{"compound": "HCO adsorbed on the Ir(111) surface with 1.9 preadsorbed acetylacetonate ligands per nm²", "system": "1.61 nm² cell, acac: acetylacetonate", "method": "rev-vdW-DF2", "remark": "this method missed its lab check on clean surfaces; the clean surface's cell may differ in width", "ΔΔE_ads vs. clean surface (positive = weaker binding) [eV]": -0.01}